## BaPdSi (space group P2_13, cubic), relaxed using the r2SCAN functional
PBEsol + Boltzmann transport with a constant mean free path results
remark: the same calculation in r2SCAN missed its lab check
apparent carrier conc. n_Hall at 295 K (from magnitude of avg. R_H): 0.406 ×10²² cm⁻³
Hall mobility per nm of mean free path at 295 K: 3.25 cm2/V·s

## non-crystalline In–Ga–Zn oxide with [In]:[Ga]:[Zn] = 2:2:1, O atom (bonded to 2 Ga and 1 Zn; 3.49 Å from the defect) at interstitial H (charge -1; as a hydroxyl; nearest metals Ga at 2.4 Å, Zn at 2.6 Å, Zn at 2.6 Å, In at 2.8 Å and Ga at 2.9 Å)
r²SCAN results
remark: not checked against measurements; a learned potential made the glass; it may ionize in a larger cell; metals trap two of the electrons, and in HSE06 such forms are almost never as stable as charge +1; without the cell's charged background, about 0.2 eV higher per unit of positive charge; with the core hole its sign may differ
initial-state O 1s core-level binding energy shift relative to the O average in the defect-free film: -0.39 eV
ΔE_B(O 1s, initial state) with respect to the same site in the defect-free cell: 0.00 eV

## amorphous Si4O5N2, one Cl2 molecule, at one cell's lowest site, centred 2.72 Å from the nearest atom of the undisturbed glass, closest contact Cl to O 2.82 Å
PBE0-D3(BJ) on r²SCAN+rVV10 geometries results
remark: not checked against measurements; a learned potential made the glass; for the intact gas, which may also react with the glass
insertion energy (from the gas phase, negative when bound): 0.06 eV

## clean molybdenum (110) surface, reaction Mo(CO)6 → Mo(CO)5* + CO* at a full inhibitor layer of 1-octanethiol (bound by OctSH → C8H17S* + ½ H2; 5.9 per nm²), in-plane cell area 1.54 nm², pressure of the gas 10 Pa
transition-state theory on rev-vdW-DF2//r²SCAN+rVV10 results
remark: not checked against measurements; from a constrained structure, not a true saddle; the final products' energy is unknown; the inhibitors move aside, over an unknown barrier; the top may be a constrained point on the way into the layer; with estimated vibrations
log10 of the net rate per site in s⁻¹ at 150 °C, for this reaction in the absence of competing ones: -78.2
log10 of the net rate per site in s⁻¹ at 250 °C, for this reaction in the absence of competing ones: -63.3
log10 of the net rate per site in s⁻¹ at 350 °C, for this reaction in the absence of competing ones: -53.2

## alpha-Al2O3, substitutional N impurity at the O site paired with a substitutional C impurity at the O site, charge +1, spin 1, about C1 symmetry, nucleus: Al with 5 O at 1.86 to 1.99 Å and 1 C at 2.02 Å, 2.02 Å from the atom with the most spin
PBEsol on HSE06 geometries results
remark: the ground state is unsure; the isotropic part lacks core polarization
²⁷Al isotropic hyperfine coupling constant: 64.9 MHz
²⁷Al anisotropic hyperfine constant b (A∥ = a + 2b): 6.88 MHz

## GaP, Ga-site vacancy, spin-1/2 defect with charge -2 in a roughly C_3v configuration
HSE06 results
combined contribution of all gallium atoms to the net spin magnetisation: 0.08 electrons
combined contribution of all phosphorus atoms to the net spin magnetisation: 0.92 electrons

## Ge, substitutional Si paired with substitutional N, N↑ − N↓ equivalent to 0 μB at q = +1 and 1 μB at q = 0
r²SCAN results
remark: one charge would lose its carrier to a band; such energies were too low in their lab check
vertical PL energy, conduction band electron captured by the defect at q = +1: 0.38 eV
Franck-Condon photoionization energy for hole release from charge +1: 0.06 eV

## amorphous indium-zinc oxide (2:1 In:Zn), O atom (of a hydroxyl; neighbours Zn at 2.14 Å (which has 5 O), In at 2.17 Å (6 O), In at 2.22 Å (6 O); H at 0.980 Å; 0.98 Å from the defect) at interstitial H (charge +1; as a hydroxyl; nearest metals In at 2.6 Å, In at 2.6 Å, Zn at 2.7 Å, Zn at 2.8 Å and Zn at 3.0 Å)
r²SCAN results
remark: such values missed their lab check; a learned potential made the glass; includes a lasting rearrangement of the glass
C_Q(¹⁷O): -5.33 MHz
asymmetry parameter of the nuclear quadrupole interaction: 0.61

## Si(100)-(2×1), with one OH and one H on each dimer, and every OH on the same side of the row, Cl atom (bonded to B; one of 3 alike) of intact adsorbed BCl3, coverage 0.85 per nm²
PBEsol ΔSCF on r²SCAN+rVV10 geometries results
remark: not checked against measurements; at best metastable, as a reacted form is lower
ΔBE(Cl 2p3/2) vs. Cl bonded to B in BCl3(g): -3.34 eV

## unsupported 2-cation-layer HfO2 (110) slab cleaved from the centrosymmetric orthorhombic Pbcn phase, indices based on a 4.9 × 5.7 × 5.2 Å unit cell, bare surfaces
r²SCAN+rVV10 results
remark: not checked against measurements
mean metal–ligand bond distance ⟨d⟩ in metal layer 1 numbered from the surface and averaged over the two faces: 2.048 angstrom

## clean ruthenium (0001) surface, tetrakis(dimethylamido)hafnium adsorbed on a full inhibitor layer of CF3COOH (bound by CF3COOH → C2O2F3* + ½ H2; 6.3 per nm²), less one molecule per cell,, cell footprint 1.57 nm²
transition-state theory on rev-vdW-DF2//r²SCAN+rVV10 results
remark: not checked against measurements; the adsorbed precursor is ionized, so this holds only at about one per cell; with estimated vibrations
activation energy for molecular desorption from the Arrhenius equation at 250 °C: 0.65 eV
log10 of the first-order rate constant for molecular desorption in s⁻¹ at 150 °C: 11.4
log10 of the first-order rate constant for molecular desorption in s⁻¹ at 250 °C: 12.9

## amorphous In-Ga-Zn oxide (In:Ga:Zn = 1:3:6), O atom (bonded to 1 In, 1 Ga and 2 Zn; 2.72 Å from the defect) at an O vacancy (charge 0; the missing O was bonded to 1 In, 1 Ga and 2 Zn; nearest metals Ga at 1.7 Å, Zn at 1.7 Å, Zn at 1.9 Å, In at 2.8 Å and Ga at 3.5 Å)
r²SCAN results
remark: such values missed their lab check; a learned potential made the glass
C_Q(¹⁷O): -2.45 MHz
asymmetry parameter of the nuclear quadrupole interaction: 0.34

## hydrogenated amorphous silicon carbide (SiC:H) with 42% H (modelled as Si40C44H60), reaction Si-H + H2O → Si-OH + H2 of one molecule with one Si-H bond, at one 1.49 Å bond picked for a low product, with the attacked Si bonded to 1 H and 3 C, and the leaving H to 1 Si
r²SCAN+rVV10 results
remark: the glass is a bond-switching model
ZPVE contribution to the reactant-complex energy (w.r.t. the infinitely separated molecule and glass): 0.07 eV
ZPE correction to the TS energy (relative to the gas-phase molecule and the empty glass): -0.03 eV
ZPVE correction to the reaction energy (free molecule and guest-free glass as reactants, by-product released to the gas phase): -0.15 eV

## gas-phase dissociative ionization e⁻ + NHMe → CH3⁺ + NH + 2 e⁻, parent molecule: methylaminyl radical
ωB97M-V//ωB97X-D3(BJ) results
remark: not checked against measurements
minimum energy thermochemically required for the reaction at 0 K: 13.09 eV

## Si dangling bond (backed by three C) with added OH near the interface of SiO2 on the polar faces of 4H-SiC, 0.8 Å from the SiO2/4H-SiC(0001) Si-face interface (interface 1), on the 4H-SiC side
HSE06 results
remark: one site in one model
total spin magnetisation in charge state 0: 0.00 Bohr magnetons

## Si dangling bond (backed by two Si and one O) with Sb in place of the Si near the interface of HfO2 on Si(001), 0.5 Å deep in Si, interface 1, top HfO2/Si(001) interface
HISS results
remark: one site in one model; one charge is only metastable; the same calculation in HSE06 missed its lab check
0/-1 trap level above the silicon valence band edge: 1.42 eV

## the gas-phase reaction Ga(iPr)3 + NH3 → Ga(iPr)2(NH2) + C3H8
CCSD(T)//PBE0-D3(BJ) results
remark: not checked against measurements; the barrier from the reactants' complex may be much higher
enthalpy of activation at 298 K (one step, relative to separated reactants): 61.2 kJ/mol

## beta-Si3N4 (space group P63/m), Pb on Si's site, net spin 0 μB at charge 0 and 1 μB at charge -1
r²SCAN results
remark: one charge is never the lowest (negative U); such values missed their lab check
spectral width of the emission at T = 0 K (e⁻ capture, initial q = 0): 0.56 eV
PL FWHM (0 K, hole capture, initial charge -1): 0.57 eV

## 4H-SiC, H in an interstitial position paired with a substitutional B impurity at the C site, minimum-energy configuration at every charge state
HSE06 results
remark: the pair may not be bound; not checked against measurements
relaxation volume in charge state -2 with the Fermi level at the valence band maximum: 8.3 Å^3
defect relaxation volume in charge state -2 at E_F = E_CBM: 7.6 Å^3
linear strain dependence of the formation energy under in-plane biaxial tension on (001), defect charge -2, Fermi level pinned at the valence band edge: -119 meV/%
minimum ∂E_form/∂ε over orientations, uniaxial tension along [100] with lateral relaxation, charge state -2, Fermi level at E_v: -54 meV/%
formation energy change per unit tensile strain under [100] uniaxial stress, highest value over orientations, q = -2, E_F at the valence band maximum: -33 meV/%

## O vacancy in the vicinity of the a-InGaZnO4/a-SiO2 interface (model no. 2), 5.4 Å into the amorphous SiO2 from interface 1, total charge 0, reaction: Si-Si + H2O → Si-OH + H-Si
HISS results
remark: one path at one site in one model; may include a change elsewhere in the stack; not checked against measurements
barrier for the forward reaction: 2.71 eV
reverse activation energy: 2.79 eV
reaction energy ΔE_r (E_FS − E_IS): -0.08 eV

## bare (100) face of TiN, reaction SiMe(NMe2)3 → C7H20N3Si* + H* (by C-H scission, on the surface's metal atoms; SiMe(NMe2)3 = tris(dimethylamino)(methyl)silane), cell footprint 1.16 nm²
RPBE//r²SCAN+rVV10 results
remark: not checked against measurements
energy of the adsorbed products relative to the separated reactants: 2.05 eV

## a-InGaZnO4 with OH coverage of 6.9 nm⁻², C atom (bonded to 3 H and C) of intact adsorbed EtSH, 0.86 nm⁻² coverage
PBEsol ΔSCF on r²SCAN+rVV10 geometries results
remark: its lab check passed, but had no case like this; one small patch, and a learned potential made the glass; the surface is metastable, as it has a lower form
C 1s XPS binding energy referred to the vacuum level of the surface before adsorption and calibrated to a single measured peak: 290.34 eV

## polar orthorhombic (Pca21) HfO2 with Zr on 50% of the cation sites, with the dopants filling adjacent cation planes in turn, normal to the polar phase's a axis, stress-free, Hf16Zr16O64 cell
r²SCAN+rVV10 results
average QTAIM atomic charge of Zr: 2.69 e
average QTAIM atomic charge of Hf: 2.73 e
average QTAIM atomic charge of O: -1.36 e

## polar orthorhombic (Pca21) Hf0.5Zr0.5O2 with Si on 6.25% of the cation sites, (001) film at -2% biaxial strain, one quasi-random Hf15Zr15Si2O64 cell, lowest unconstrained path found for polarization reversal in 32 formula units
PBEsol results
remark: not checked against measurements; the path passes a structure below both polar states
polarization switching barrier: 9.4 meV per formula unit

## single gas-phase pair of neutral H and La atoms, lowest state found, E(AB) − E(A) − E(B)
scalar-relativistic CCSD(T) results
remark: not checked against measurements
pair potential V(r) at r = 1.4 Å: 0.088 eV
pair potential V(r) at r = 1.5 Å: -1.052 eV
pair potential V(r) at r = 1.6 Å: -1.836 eV

## amorphous SiO2 with 4.1×10¹⁴ OH/cm², reaction O-H* + Ru(EtCp)(dmpd) → O-Ru(EtCp)* + Hdmpd (Ru(EtCp)(dmpd) = (2,4-dimethylpentadienyl)(ethylcyclopentadienyl)ruthenium) at a full inhibitor layer of (dimethylamino)trimethylsilane (bound by SiMe3(NMe2) + H* → SiC3H9* + C2H7N; 2.8 per nm²), less one molecule per cell,, in-plane cell area 1.45 nm², pressure of the gas 10 Pa
transition-state theory on HSE06-D3(BJ)//r²SCAN+rVV10 results
remark: not checked against measurements; from a constrained structure, not a true saddle; one patch of a glass that a learned potential made; the slab has a lower form; the top may be a constrained point on the way into the layer; with estimated vibrations
log10 of the net rate per site in s⁻¹ at 150 °C, for this reaction in the absence of competing ones: -15.8
log10 of the net rate per site in s⁻¹ at 250 °C, for this reaction in the absence of competing ones: -13.1
log10 of the net rate per site in s⁻¹ at 350 °C, for this reaction in the absence of competing ones: -11.2

## fluorine substituting for oxygen in amorphous indium gallium oxide with In:Ga = 1:1, O site originally coordinated by Ga (2.02 Å) and three In (2.09, 2.17 and 2.33 Å)
r²SCAN results
remark: a learned potential made the glass; not checked against measurements; one site in one model; the ion has left its site, so it's more like an interstitial near a neutral vacancy
transition level (1+/1−) below E_c: -0.39 eV

## hydroxylated monoclinic ZrO2(-111), with 2.3 terminal OH, 2.3 bridging OH and 2.3 H2O per nm², etch step *Zr + *OH + HCl(g) → *Zr-Cl + H2O(g) (HCl turning OH into H2O), computational cell spanning 1.33 nm² in the surface plane
HSE06-D3(BJ)//r²SCAN+rVV10 results
remark: not checked against measurements; no saddle was found
effective barrier (largest energy rise from an earlier to a later state along the pathway, including desorption): 1.09 eV

## anatase TiO2:Sn (3 Sn_Ti per 8 f.u.), single stress-free SQS cell, P2, axes as in undistorted anatase, a ≤ b
PBEsol on r²SCAN+rVV10 geometries results
remark: not checked against measurements
average Born effective charge of Sn along the a axis: 4.78 e
average Born effective charge of Sn along the b axis: 4.78 e
mean Z*_cc(Sn): 4.44 e
average Born effective charge of Ti along the a axis: 5.76 e
average Born effective charge of Ti along the b axis: 5.76 e
mean Z*_cc(Ti): 5.20 e

## HF2⁻-mediated Ta–O bond scission in the Ta2O5 model cluster TaO(OH)2-OTaO(OH)2 in water, 1 M etchant, 3 more waters treated explicitly, bond from the metal to the incoming group forms first
ωB97M-V/C-PCM//B3LYP-D4 results
remark: this method missed its lab check; the change with temperature is unreliable; rough, as its top isn't a saddle; the metal has fewer neighbors than in many solids, so may react far more easily than its film; the metal may hold too few waters; ωB97M-V's barriers on metals are below measured ones; forms with a further bridge, which can be much lower, were left out
common logarithm of the transition-state theory (TST) rate per bond per second in 1 molar etchant at 80 °C: -3.8

## GaAs:Te (F-43m, N_Te = 3.4×10²⁰ cm⁻³, 1.56% of As sites), periodically repeated neutral dopants, lattice constants fixed at the undoped r2SCAN values, no SOC
TASK on r²SCAN geometries results
remark: not checked against measurements
Fermi energy referenced to the CBM (RBA, dopant-free host, same electron density): 0.539 eV
rigid-band density of states at the Fermi level of the undoped host at the same electron concentration: 2.5e+21 per eV per cm³

## H2S adsorbed on bare RuO2(110), coverage 0.85 per nm², intact
r²SCAN+rVV10 results
remark: this method missed its lab check; the slab's magnetism is unchecked; the slab's magnetism is probably much exaggerated; at best metastable, as a reacted form is lower in r2SCAN+rVV10
adsorption energy (negative if bound): -1.39 eV